Gd2CdSe4 [Fd-3m] by r²SCAN+rVV10 => largest spin moment within a sphere 6.98 μB, mean spin splitting in the top 1 eV of filled states 0.022 eV, mean spin splitting in the bottom 1 eV of empty states 0.035 eV, best other order less best altermagnet -0.1 meV per magnetic atom
V2Mo2Al3 [R-3m] by r2SCAN => elastic constant (C11) 287 GPa, elastic constant (C12) 135 GPa, elastic constant (C13) 133 GPa, elastic constant (C33) 260 GPa, elastic constant (C44) 69.7 GPa, elastic constant (C14) 41.1 GPa
BiRu2O7 [I212121] by r2SCAN => magnetic moment 0.00 μB/atom
RbScP2S7 [C2] by HSE06 => calculated band gap 3.12 eV
Hf2NbC2 [C2/c] by r2SCAN => states at Fermi level with spin-orbit coupling 0.36 per eV per atom, cohesive energy with spin-orbit coupling 7.53 eV/atom
Mg3AuAl3Si2 [P-62m] by r2SCAN => states at Fermi level with spin-orbit coupling 0.20 per eV per atom
Sr3Tl5 [Cmcm] by r2SCAN => interband ε2 (3 eV) 6.1, interband ε2 (5 eV) 4.8
YTa3N6 [P2_1/m] by r²SCAN with spin–orbit coupling => valence spin splitting 0.00 meV, valence spin splitting coefficient α 0.00 eV Å, conduction spin splitting 0.00 meV, conduction spin splitting coefficient α 0.00 eV Å
SrLaMgTaO6 [F-43m] by HSE06 => calculated least direct gap 5.22 eV, calculated band gap with spin-orbit coupling 5.13 eV, calculated least direct gap with spin-orbit coupling 5.13 eV
Sc5SiTe5 [C2/m] by r²SCAN+rVV10 => states at the Fermi level per eV per atom of its element (Sc 3d) 0.50, states at the Fermi level per eV per atom of its element (Si 3p) 0.061, states at the Fermi level per eV per atom of its element (Te 5s) 0.001, states at the Fermi level per eV per atom of its element (Te 5p) 0.041
Sc2CuSi [P21/m] by r2SCAN => mean Bader basin volume (Sc) 12.1 Å³, mean Bader basin volume (Cu) 21.6 Å³, mean Bader basin volume (Si) 26.4 Å³
Cs3AuO [P6_3/mmc] by r²SCAN+rVV10 => mean Bader charge (Cs) 0.74 e, mean Bader charge (Au) -0.81 e, mean Bader charge (O) -1.40 e
Cd4SF6 [P42/nmc] by r2SCAN => nearest neighbours (Cd–F) 2.26 Å, nearest neighbours (Cd–S) 2.46 Å
RbYHgCl6 [P-31c] by r²SCAN+rVV10 => energy above hull 51 meV/atom, cohesive energy 3.52 eV/atom, density 3.40 g/cm³, formation energy with spin-orbit coupling -1.982 eV/atom
CuZn [C2/m] by r2SCAN => quadrupole coupling size (Zn) 3.64 MHz, highest NQR line (Zn) 1.03 MHz
BiCu2O4 [I4_1/a] by r2SCAN => formation energy -0.94 eV/atom
MnVTe4 [P2/m] by r²SCAN+rVV10 => states at the Fermi level per eV per atom of its element (Mn 3d) 0.16, states at the Fermi level per eV per atom of its element (V 3d) 0.62, states at the Fermi level per eV per atom of its element (Te 5s) 0.007, states at the Fermi level per eV per atom of its element (Te 5p) 0.29
CeMnBr6 [P-31m] by HSE06 => calculated least direct gap 2.02 eV
CaBi2O(BO3)2 [Pnma] by r²SCAN+rVV10 => formation energy -2.31 eV/atom
Ag3SnI2F6 [C2/m], 119Sn Mössbauer effect by r2SCAN => isomer shift against CaSnO3 or SnO2 (Sn) -0.20 mm/s, quadrupole splitting (Sn) -0.28 mm/s, field gradient Vzz (Sn) 3.40 ×10²¹ V/m², field gradient's asymmetry (Sn) 0.12
AgZnMn4Se8 [F-43m] by r2SCAN => plasma frequency 2.25 eV, rms Fermi velocity 3.86 ×10⁵ m/s, resistivity times mean free path 40.2 ×10⁻¹⁶ Ω m², spin polarisation of current 100 %
BaPt2In5 [Immm] by r2SCAN => shear modulus 33.9 GPa, Young's modulus 87.3 GPa, Poisson ratio 0.29, density 9.34 g/cm³, hydrostatic bulk modulus 66.4 GPa, universal anisotropy index 0.21
CsTlPb2Br6 [R3] by r²SCAN+rVV10 => hole mass (in the ab plane) 0.35 m_e, hole mass (along c) 0.44 m_e
TlCu2Se2 [I4/mmm] by r2SCAN => states at Fermi level with spin-orbit coupling 0.45 per eV per atom
RuPSe [P2_1/c] by r2SCAN => field gradient Vzz (Se) -13.2 ×10²¹ V/m², field gradient's asymmetry (Se) 0.26
Hf4CN2 [C2/m] by r2SCAN => states at the Fermi level per eV per atom of its element (Hf 5d) 0.34, states at the Fermi level per eV per atom of its element (C 2p) 0.11, states at the Fermi level per eV per atom of its element (N 2p) 0.072
CoRuTe4 [P2_1/c], 99Ru Mössbauer effect by r2SCAN => isomer shift against Ru metal (Ru) -0.59 mm/s, quadrupole coupling (Ru) -0.37 mm/s, field gradient Vzz (Ru) -4.82 ×10²¹ V/m², field gradient's asymmetry (Ru) 0.40
MgNiSi2 [P2_1/m] by r2SCAN => mean Bader basin volume (Mg) 6.0 Å³, mean Bader basin volume (Ni) 16.7 Å³, mean Bader basin volume (Si) 18.2 Å³
MgHf2Mo [P4/mmm] by r2SCAN => unscreened plasma energy of free electrons 3.79 eV, least unscreened plasma energy over polarisations 3.45 eV, lowest plasmon 14.19 eV, sunlight absorbed by an opaque piece 46 %, daylight through a 10 nm film 26 %, width of hyperbolic range 0.00 eV
MgZr3 [P4/mmm] by r2SCAN => states at the Fermi level per eV per atom of its element (Zr 4d) 0.97
MgCo2Mn4O12 [C2] by r²SCAN+U+rVV10 => other spins edge below the valence band top 0.44 eV, other spins edge above the conduction band bottom 0.61 eV
NiTeI2 [P2_1/m] by HSE06 => calculated band gap 0.71 eV